crystal; symmetry; case; theory; remark; result
Ti3MoCo2Cu2; P4mm; neutral Mo vacancy, 32-atom cell; r2SCAN; -; "mean density of states in a window of roughly ±0.4 eV centred on E_F 0.677 states/eV per atom; DOS spin polarization near E_F -16.67 %; total spin moment per cell 8.046 Bohr magnetons; maximum local spin moment 1.473 Bohr magnetons"
RhIr3Ca2P4; C222, No. 21; S-on-P substitution (S_P) (site 1 of 3), 1 in 12; LDA; -; mean density of states in a window of roughly ±0.4 eV centred on E_F 0.455 states/eV per atom
Co2RhTi; P4/mmm, No. 123; Ir-on-Rh substitution (Ir_Rh), 1 in 8; r2SCAN+rVV10; -; mean density of states in a window of roughly ±0.4 eV centred on E_F 1.083 states/eV per atom
Ba2Au4GaGe3; P-4m2; neutral H interstitial, 30-atom cell; HSE12s; doubtful: the average over energy may be far from the value at the Fermi level itself, and can even change the other way; mean density of states in a window of roughly ±0.4 eV centred on E_F 0.380 states/eV per atom
AlZr3N; Cmcm, No. 63; Pb-on-Zr substitution (Pb_Zr) (14-fold site), 8.33% Pb; optB88-vdW; -; mean density of states in a window of roughly ±0.4 eV centred on E_F 0.591 states/eV per atom
Ir3RuSi2; Pmc21, No. 26; Au-on-Ir substitution (Au_Ir) (next to 6 Ir, 2 Ru and 5 Si), 1 in 12; HSEsol; -; mean density of states in a window of roughly ±0.4 eV centred on E_F 0.308 states/eV per atom
Pt3Mg; Cmmm, No. 65; Ag-on-Pt substitution (Ag_Pt) (next to 4 Mg and 8 Pt), 8.33% Ag; r2SCAN+SOC; -; mean density of states in a window of roughly ±0.4 eV centred on E_F 0.569 states/eV per atom
PdCu2GeSe4; I-42m, No. 121; As-on-Se substitution (As_Se), 1 in 16; r2SCAN; -; mean density of states in a window of roughly ±0.4 eV centred on E_F 0.523 states/eV per atom
GeSi12C; R3m, No. 160; P-on-Ge substitution (P_Ge), 1 in 4; GFN1-xTB (tight binding); -; mean density of states in a window of roughly ±0.4 eV centred on E_F 0.174 states/eV per atom
HfZrCu2Sn4; P4mm; neutral Cu interstitial, 32-atom cell; r2SCAN; -; mean density of states in a window of roughly ±0.4 eV centred on E_F 0.362 states/eV per atom
Al4Zn3MgBa2; P-4m2, No. 115; neutral Zn monovacancy (V_Zn) (4-fold site), 30-atom cell; HSE06; -; mean density of states in a window of roughly ±0.4 eV centred on E_F 0.430 states/eV per atom
VMoO5; P4/n; Na substituting for Mo, 1 in 4; OFR2; -; "mean density of states in a window of roughly ±0.4 eV centred on E_F 0.367 states/eV per atom; total spin moment per cell 0.000 Bohr magnetons; maximum local spin moment 0.000 Bohr magnetons"
MgIrP; P21/c; Fe substituting for Ir, 1 in 8; HSE06; -; mean density of states in a window of roughly ±0.4 eV centred on E_F 0.194 states/eV per atom
AlSc3O; Pm-3m, No. 221; neutral Al on the Sc site (Al_Sc), 40-atom cell; HSE06; -; mean density of states in a window of roughly ±0.4 eV centred on E_F 0.542 states/eV per atom
Ti2FeIr2PdZn2; P-4m2; -; v2-sregTM; -; mean density of states in a window of roughly ±0.4 eV centred on E_F 0.291 states/eV per atom
AlVTa; Imma, No. 74; neutral Ta on the vanadium site (Ta_V), 36-atom cell; BLYP; -; mean density of states in a window of roughly ±0.4 eV centred on E_F 0.818 states/eV per atom
Fe13Ge3; Pm-3m; W substituting for Fe (site 2 of 4), 1 in 26; r2SCAN; -; "mean density of states in a window of roughly ±0.4 eV centred on E_F 0.663 states/eV per atom; DOS spin polarization near E_F -45.41 %; total spin moment per cell 60.6 Bohr magnetons; maximum local spin moment 2.869 Bohr magnetons"
Nb10Si7; P-31m, No. 162; neutral native Nb interstitial (Nb_i), 34-atom cell; r2SCAN; doubtful: the average over energy may be far from the value at the Fermi level itself, and can even change the other way; mean density of states in a window of roughly ±0.4 eV centred on E_F 0.478 states/eV per atom
Ga2NAs; Cm, No. 8; -; PBEsol; -; mean density of states in a window of roughly ±0.4 eV centred on E_F 0.099 states/eV per atom
MoP; P-6m2; Zn substituting for Mo, 1 in 27; vdW-DF-cx; -; mean density of states in a window of roughly ±0.4 eV centred on E_F 0.411 states/eV per atom
W3Rh5; Amm2; neutral W vacancy (site 2 of 3), 32-atom cell; HSE12s; -; mean density of states in a window of roughly ±0.4 eV centred on E_F 0.544 states/eV per atom
Mo4W2Nb3; P-3m1, No. 164; -; HSE06; -; mean density of states in a window of roughly ±0.4 eV centred on E_F 0.421 states/eV per atom
SrAgSi; P63/mmc; K substituting for Sr, 1 in 8; PBEsol; -; mean density of states in a window of roughly ±0.4 eV centred on E_F 0.720 states/eV per atom
NbTa2Hf3C6; Pmm2, No. 25; N-on-C substitution (N_C) (site 2 of 6), 16.7% N; r2SCAN; -; mean density of states in a window of roughly ±0.4 eV centred on E_F 0.271 states/eV per atom
Ag25Ge2; I4/mmm; middle pair; OFR2; doubtful; mean density of states in a window of roughly ±0.4 eV centred on E_F 0.267 states/eV per atom
Zr4AsSe2S3; C2/m, No. 12; -; PBEsol; -; "mean density of states in a window of roughly ±0.4 eV centred on E_F 0.398 states/eV per atom; ΔH_mix relative to Zr4AsSe5 (C2/m) and Zr4AsS5 (C2/m) -14.46 meV atom⁻¹"
InLa3O3; C2/m, No. 12; neutral O monovacancy (V_O) (site 2 of 3), 28-atom cell; r2SCAN; doubtful; mean density of states in a window of roughly ±0.4 eV centred on E_F 0.258 states/eV per atom
Al5Mo; R-3c, No. 167; Hg-on-Al substitution (Hg_Al) (next to 9 Al and 3 Mo), 1 in 40; LDA; -; mean density of states in a window of roughly ±0.4 eV centred on E_F 0.237 states/eV per atom
Ag3Sr7; P63mc, No. 186; Au-on-Ag substitution (Au_Ag), 1 in 12; optPBE-vdW; -; mean density of states in a window of roughly ±0.4 eV centred on E_F 0.875 states/eV per atom
SnY5Te4; I4/m, No. 87; neutral Y on the Te site (Y_Te), 30-atom cell; r2SCAN; -; mean density of states in a window of roughly ±0.4 eV centred on E_F 0.483 states/eV per atom
NiPd2Fe; P4/mmm; -; LDA (VWN); -; "mean density of states in a window of roughly ±0.4 eV centred on E_F 1.030 states/eV per atom; DOS spin polarization near E_F -59.99 %; maximum local spin moment 3.089 Bohr magnetons"
kotulskite (PdTe); P63/mmc; Ge substituting for Te, 1 in 16; rev-vdW-DF2; -; mean density of states in a window of roughly ±0.4 eV centred on E_F 0.529 states/eV per atom